r2SCAN meta-GGA predicts that amorphous Si50Sr20Ca16Y14 oxide (remark: a learned potential made the glass) has a static dielectric constant ε$_{0}$ of 9.53.
r2SCAN meta-GGA gives a-As–Te–Se–S (47 at.% As, 17 at.% Te, 31 at.% Se and 5 at.% S) (remark: a learned potential made the glass) a static dielectric constant ε$_{0}$ of 13.6.
r2SCAN meta-GGA predicts that amorphous Sn$_{17.5}$Ga$_{11.7}$In$_{7.3}$O$_{63.5}$ (remark: a learned potential made the glass) has a static dielectric constant ε$_{0}$ of 13.6.
r2SCAN meta-GGA gives amorphous Sn$_{18.2}$Ga$_{10.9}$In$_{7.3}$O$_{63.6}$ (remark: a learned potential made the glass) a static dielectric constant ε$_{0}$ of 14.2.
r2SCAN+rVV10 gives amorphous Si–Al–O–N (25.2 at.% Si, 14.8 at.% Al, 34.8 at.% O and 25.2 at.% N) (remark: a learned potential made the glass) a mass density ρ$_{m}$ of 2.912 g cm⁻³, a modulus of elasticity in tension of 161 GPa, an avg. CN of cations of 4.10, a mean bond length of 1.748 angstrom and an energy of formation of -2.16 eV per atom.
r2SCAN meta-GGA gives amorphous Si78Al22 oxynitride with 55% N (remark: a learned potential made the glass) a static dielectric constant ε$_{0}$ of 7.42.
r2SCAN with HSE06's shift gives amorphous GeAsS (atomic ratio Ge:As:S = 27:34:39) (remark: a learned potential made the glass) a n(1550 nm) of 2.951.
r2SCAN meta-GGA predicts that FeCoB glass (atomic ratio Fe:Co:B = 40:36:24) (remark: a learned potential made the glass) has a mass density ρ$_{m}$ of 7.706 g cm⁻³, an average coordination number Z of 12.0, a mean bond length of 2.415 angstrom and an energy of formation of -0.00247 eV per atom.
r2SCAN+rVV10 predicts that amorphous Hf65La19Ti16 oxide (remark: a learned potential made the glass) has a mass density ρ$_{m}$ of 7.985 g cm⁻³, a modulus of elasticity in tension of 129 GPa, an avg. CN of cations of 6.49, a mean bond length of 2.176 angstrom and an energy of formation of -3.69 eV per atom.
r2SCAN meta-GGA gives amorphous Si–Al–B–O–N (25.6 at.% Si, 6.6 at.% Al, 6.6 at.% B, 41.6 at.% O and 19.6 at.% N) (remark: a learned potential made the glass) a static dielectric constant ε$_{0}$ of 5.40.
r2SCAN meta-GGA predicts that amorphous Ta$_{17.1}$Ti$_{7.6}$Zr$_{5.8}$O$_{69.5}$ (remark: a learned potential made the glass) has a static dielectric constant ε$_{0}$ of 21.7.
r2SCAN+rVV10 predicts that amorphous In$_{36.7}$Zn$_{4.1}$O$_{59.2}$ (remark: a learned potential made the glass) has a mass density ρ$_{m}$ of 6.667 g cm⁻³, a modulus of elasticity in tension of 93.3 GPa, an avg. CN of cations of 5.45, a mean bond length of 2.144 angstrom and an energy of formation of -1.74 eV per atom.
r2SCAN with HSE06's shift gives amorphous Sn$_{11.6}$Ga$_{11.2}$In$_{11.2}$Zn$_{4.6}$O$_{61.4}$ (remark: a learned potential made the glass) a n(633 nm) of 2.052.
r2SCAN with HSE06's shift predicts that amorphous Al40Hf38Si22 oxynitride with 23% N (remark: a learned potential made the glass) has a calculated band gap energy by the Tauc method of 4.34 eV and a n(633 nm) of 1.964.
r2SCAN+rVV10 gives amorphous Ta42Ti27Zr21Hf10 oxide (remark: a learned potential made the glass) a mass density ρ$_{m}$ of 6.539 g cm⁻³, a modulus of elasticity in tension of 110 GPa, an avg. CN of cations of 5.96, a mean bond length of 2.017 angstrom and an energy of formation of -3.28 eV per atom.
r2SCAN+rVV10 gives amorphous Si72N16H12 at 2.440 g/cm³ (remark: a learned potential made the glass) a modulus of elasticity in tension of 125 GPa, an average coordination number Z of 3.82, a mean bond length of 2.173 angstrom, an energy of formation of -0.0762 eV per atom and a pressure (−Tr(σ)/3) of 2.2 GPa.